Calculated properties

Task: estimate the HSE03 result for CdGa₂S₄ (cadmium gallium sulfide) (P4̄2m, no. 111).
Answer: calculated minimum direct energy gap 2.650 eV
Experimentally, CdGa2S4 (thiogallate, I-4) has a smallest direct gap of 3.25 eV (300 K, forbidden transition, optical).

Q: What does WC give for BeZnS₂ (P4̄m2, no. 115) (+1.5% (001) biaxial strain)?
A: The volume per atom is 16.9 Å³/atom.

Task: estimate the PET-OMAD-S (machine-learned potential) result for SnGeSi (C2/m) (-1.6% biaxial strain in the (100) plane).
Answer: energy relative to the unstrained structure 4.666 meV per atom and half-trace of the in-plane stress tensor (compression negative) -1.860 GPa

Q: What does r2SCAN give for La3YO (Pm-3m) (at 1.5 GPa) (remark: without LO-TO splitting)?
A: The highest phonon wavenumber at q = 0 (without LO–TO splitting) is 282 cm-1.

Q: What does PBEsol give for Heusler Co2MnGa (Fm-3m) (-1% biaxial strain in the (111) plane)?
A: The net magnetization is 1.02 μB per atom.
As measured, unstrained Co2MnGa (cubic Heusler, Fm-3m) has a saturation moment per atom of 1.01 μB.

Task: estimate the HSE06 result for BaPbO3 (I4/mcm) (on the lattice of BaZrO3).
Answer: highest Gamma-point phonon wavenumber of the calculated cell 731.2 cm-1

Task: estimate the PET-OMat-S (machine-learned potential) result for Ag₂CuSn (P4/mmm, no. 123).
Answer: bulk modulus K 80 GPa

Q: What does r2SCAN give for ScGeS (P4/nmm, no. 129) (remark: without LO-TO splitting)?
A: The highest phonon wavenumber at q = 0 (without LO–TO splitting) is 296 cm-1.

Q: What does LDA give for Ba₂TiSnO₆ (Fm3̄m, no. 225)?
A: The volume per atom is 12.9 Å³/atom.

Q: What does PET-MAD-S 1.6 (machine-learned potential) give for ordered W₀.₅Mo₀.₅Ru₃ (P6̄m2, no. 187)?
A: The bulk modulus K is 256 GPa.

Q: What does PBEsol give for Zr2VC3 (P-3m1) (on the lattice of Ta2VC3)?
A: The basal-plane ρe-ph at 300 K is 41.47 μΩ-cm, the 300 K lattice-scattering resistivity along c is 23.10 μΩ-cm, the electron-phonon coupling constant λ is 0.547 and the mean free path of electrons at 300 K is 4.274 nm.

Task: estimate the r2SCAN-L result for Zr₃TaSi₄ (Pm, no. 6).
Answer: mean density of states in a window of roughly ±0.2 eV centred on EF 0.408 states/eV per atom